Compound & Symmetry & System & Theory & Volume [Å^3/atom] \\
\hline
As3Ga5P2 & No. 160 & (0001) in-plane biaxial strain of -1.5% & GFN1-xTB (tight binding) & 22.9 \\
ZrWSSe3 & P3m1 & - & PBE+D3(BJ) & 21.2 \\